Simulation summary

When the O2 interstitial in amorphous InGaZnO4 (charge -1, as a superoxide ion, with O bonded to In at 2.50 Å, and O bonded to Zn at 2.12 Å, Zn at 2.13 Å) is calculated with DFT-r2SCAN (remark: a learned potential made the glass), the oxygen–oxygen bond length is 1.329 Å, the wavenumber of the highest harmonic normal mode of the defect in a frozen host is 1165 cm-1 and the ⟨q_Bader⟩ of those O atoms is -0.40 e.

We ran DFT-r2SCAN on interstitial oxygen in amorphous indium zinc oxide (In:Zn = 2:1) (charge 0, as a peroxide ion, with O bonded to In at 2.18 Å, In at 2.28 Å, In at 2.38 Å, In at 2.59 Å, and O bonded to In at 2.23 Å, In at 2.33 Å, In at 2.49 Å) (remark: a learned potential made the glass) and found that its oxygen–oxygen bond length is 1.539 Å, its wavenumber of the highest harmonic normal mode of the defect in a frozen host is 801 cm-1 and its ⟨q_Bader⟩ of those O atoms is -0.75 e.

We ran DFT-r2SCAN on self-trapped holes (a peroxide at charge +2) in amorphous In-Ga-Zn oxide (In:Ga:Zn = 1:3:6) (charge +2, as a peroxide ion, with O bonded to Zn at 1.91 Å, Zn at 2.05 Å, and O bonded to Zn at 2.04 Å, Zn at 2.06 Å, Zn at 2.10 Å) (remark: a learned potential made the glass) and found that its oxygen–oxygen bond length is 1.495 Å, its wavenumber of the highest harmonic normal mode of the defect in a frozen host is 841 cm-1 and its ⟨q_Bader⟩ of those O atoms is -0.71 e.

We ran DFT-r2SCAN on interstitial O in amorphous In-Ga oxide (In:Ga = 1:2) (charge 0, as a peroxide ion, with O bonded to Ga at 1.82 Å, and O bonded to Ga at 1.81 Å, Ga at 2.22 Å) (remark: a learned potential made the glass) and found that its oxygen–oxygen bond length is 1.536 Å, its wavenumber of the highest harmonic normal mode of the defect in a frozen host is 831 cm-1 and its ⟨q_Bader⟩ of those O atoms is -0.71 e.

We ran DFT-r2SCAN on the molecular O2 interstitial defect in amorphous InGaO (In/Ga = 2/1) (charge 0, as a triplet O2 molecule, with O bonded to In at 2.62 Å, and O bonded to no metal) (remark: a learned potential made the glass) and found that its oxygen–oxygen bond length is 1.215 Å, its wavenumber of the highest harmonic normal mode of the defect in a frozen host is 1486 cm-1 and its ⟨q_Bader⟩ of those O atoms is -0.07 e.

When the molecular O2 interstitial defect in amorphous InGaO (In/Ga = 1/5) (charge -1, as a superoxide ion, with O bonded to In at 2.33 Å, and O bonded to Ga at 2.03 Å, Ga at 2.06 Å) is calculated with DFT-r2SCAN (remark: a learned potential made the glass), the oxygen–oxygen bond length is 1.305 Å, the wavenumber of the highest harmonic normal mode of the defect in a frozen host is 1245 cm-1 and the ⟨q_Bader⟩ of those O atoms is -0.39 e.

We ran DFT-r2SCAN on the molecular O2 interstitial defect in amorphous InZnO (In/Zn = 1/3) (charge -2, as a peroxide ion, with O bonded to Zn at 2.00 Å, Zn at 2.17 Å, Zn at 2.21 Å, and O bonded to Zn at 2.15 Å, Zn at 2.15 Å, Zn at 2.35 Å) (remark: a learned potential made the glass; in a larger cell the conduction band may take its electrons) and found that its oxygen–oxygen bond length is 1.506 Å, its wavenumber of the highest harmonic normal mode of the defect in a frozen host is 841 cm-1 and its ⟨q_Bader⟩ of those O atoms is -0.72 e.

We ran DFT-r2SCAN on interstitial O2 in a-InGaZnO with In:Ga:Zn = 5:1:3 (charge -1, as a superoxide ion, with O bonded to Zn at 2.09 Å, and O bonded to Zn at 2.27 Å, In at 2.37 Å) (remark: a learned potential made the glass) and found that its oxygen–oxygen bond length is 1.327 Å, its wavenumber of the highest harmonic normal mode of the defect in a frozen host is 1160 cm-1 and its ⟨q_Bader⟩ of those O atoms is -0.41 e.